Computed values

Crystal & System & Functional & N 2p AO contribution to the excess-electron MO (rearranged anion) [%] & C 2p AO contribution to the excess-electron MO (rearranged anion) [%] & Hf 5d AO contribution to the excess-electron MO (rearranged anion) [%] & C 2s AO contribution to the excess-electron MO (rearranged anion) [%] & Weight of the added electron's orbital outside the occupied free-atom shells after rearrangement of the anion [%] & r.m.s. radius of the captured electron's orbital in the anion after structural rearrangement [Å] \\
\hline
gaseous HfF4(NCMe) & name: (acetonitrile)tetrafluorohafnium & ωB97M-V//ωB97X-D3(BJ) & 39 & 28 & 9 & 8 & 8 & 1.7 \\